DFT results

Calculations on the (311) surface of fluorite-type PtSn2 (space group Fm-3m) (5.8 Å film) with GGA-PBEsol yield an electronic DOS in a window of about ±0.2 eV centered on the Fermi energy of 0.460 states/eV per atom.
Calculations on a (001) thin film of Ni$_4$Au$_2$Sn$_7$ (≈8-Å-thick layer with the outermost Sn substituted by Si, indices in the ordered crystal's lattice basis) with GGA-PBEsol yield an electronic DOS in a window of about ±0.2 eV centered on the Fermi energy of 0.575 states/eV per atom.
With HSE, we obtain for the (11-20) facet of rhombohedral MgSc$_4$AgZn$_2$ (space group R-3m, no. 166) (d$_{slab}$ = 4.8 Å) an electronic DOS in a window of about ±0.2 eV centered on the Fermi energy of 0.852 states/eV per atom.
Calculations on the (11-20) facet of kotulskite (PdTe) (space group P6$_3$/mmc, no. 194) (d$_{slab}$ = 6.2 Å) with HSE12s (remark: doubtful) yield an electronic DOS in a window of about ±0.2 eV centered on the Fermi energy of 0.338 states/eV per atom.
Calculations on the (101) facet of tetragonal IrNiCu$_4$ (space group P4/mmm, no. 123) (d$_{slab}$ = 10.1 Å) with HSE03 yield an electronic DOS in a window of about ±0.2 eV centered on the Fermi energy of 0.522 states/eV per atom.
Calculations on cubic Rb$_2$OsF$_6$ (space group Fm-3m, no. 225) with r2SCAN+D3(BJ)-ATM (remark: doubtful: the cell's symmetry or starting geometry may have kept it from a lower structure) yield an electronic DOS in a window of about ±0.2 eV centered on the Fermi energy of 0.893 states/eV per atom.
Calculations on a (111) film of Ir6Al2B (about 9 Å thick (on the ordered crystal's own axes), with Cd for the outermost Al) with LDA yield an electronic DOS in a window of about ±0.2 eV centered on the Fermi energy of 0.800 states/eV per atom.
With r²SCAN, we obtain for LaCoSb2 (space group P4/nmm) an electronic DOS in a window of about ±0.2 eV centered on the Fermi energy of 0.488 states/eV per atom, a spin polarization ratio near the Fermi energy of -25.65 % and a maximum local spin moment of 1.348 Bohr magnetons.
Calculations on the (010) facet of orthorhombic Zr$_3$Ir$_2$NiZnAl$_2$ (space group Amm2, no. 38) (d$_{slab}$ = 18.3 Å) with HSE yield an electronic DOS in a window of about ±0.2 eV centered on the Fermi energy of 0.501 states/eV per atom.
Calculations on monoclinic BaAgF$_6$ (space group C2/m, no. 12) with GGA-PBEsol yield an electronic DOS in a window of about ±0.2 eV centered on the Fermi energy of 0.441 states/eV per atom, a Hill-averaged shear modulus G$_H$ of 16.94 GPa, a Hill Young's modulus E$_H$ of 45.41 GPa, a polycrystalline Poisson's ratio ν (Hill average) of 0.340, a longitudinal sound speed in the polycrystalline material of 3.720 km s⁻¹ and a shear sound speed (polycrystalline) of 1.830 km s⁻¹.
With OFR2, we obtain for the (001) facet of cubic HfGe (space group Fm-3m, no. 225) (d$_{slab}$ = 5.4 Å) an electronic DOS in a window of about ±0.2 eV centered on the Fermi energy of 0.353 states/eV per atom.
Calculations on the (100) facet of tetragonal LaTiIr$_2$Ga (space group I-4m2, no. 119) (d$_{slab}$ = 4.1 Å) with optB88-vdW yield an electronic DOS in a window of about ±0.2 eV centered on the Fermi energy of 1.003 states/eV per atom.